Computed values

tin ditelluride in P-3m1 was studied in PBE+D3(BJ), where its lowest q = 0 optical phonon frequency ν<sub>opt</sub> (minus sign if imaginary) equals 107.7 cm⁻¹.
Within PET-OMAD-S (machine-learned potential), ScYGaN3 in P3m1 is found to have an E<sub>form</sub> of -1.3 eV/atom.
Within PET-MAD-S 1.6 (machine-learned potential), Ti2HfCN2 in Immm is found to have a volume per atom of 11 Å^3/atom.
AgFeMn2O6 in R3 was studied in HSE, where its calculated VBM–CBM gap equals 1.4 eV.
ZnPbSe<sub>2</sub> in R-3m was studied in revPBE+D3(BJ), where its volume per atom equals 23 Å^3/atom.
Within GGA-PBE, AgKH<sub>2</sub>O<sub>2</sub> in Pm is found to have an electron effective mass m* of 0.49 m0.
Within MACE-MPA-0 (machine-learned potential), 3C-aluminium nitride (+0.8% uniaxial strain along [111]) is found to have a strain energy E<sub>s</sub> of 0.821 meV per atom and a uniaxial stress (tension positive) of 3.064 GPa.
Within DFT-LDA, VLaLiAs<sub>2</sub> in Pmmm (+1.2% biaxial strain in the (100) plane) is found to have a net spin moment of 0.4 μB/atom.
Within GGA-PBE, TaSi4C5 in Cm is found to have a cell length a of 5.464 Å, a cell length b of 3.154 Å, a unit-cell parameter c of 13.30 Å, a ρ of 5.170 g/cm³, an average nearest-neighbour interatomic distance of 1.924 Å and a lattice angle β of the conventional cell of 97.95 degrees.
hexagonal boron nitride (-3% biaxial strain in the (0001) plane, other dimensions held) was studied in optB88-vdW, where its strain energy E<sub>s</sub> equals 59.11 meV per atom and its avg. in-plane stress (+ = tension) equals -37.23 GPa.
Ru<sub>6</sub>NbTa in P4/mmm (+1.5% uniaxial strain along [100]) was studied in PET-OMat-S (machine-learned potential), where its strain energy E<sub>s</sub> equals 1.966 meV per atom and its uniaxial stress (tension positive) equals 2.873 GPa.
Within PET-MAD-S 1.6 (machine-learned potential), Cu6SnSb in Pmm2 is found to have an E<sub>form</sub> of 0.1 eV/atom.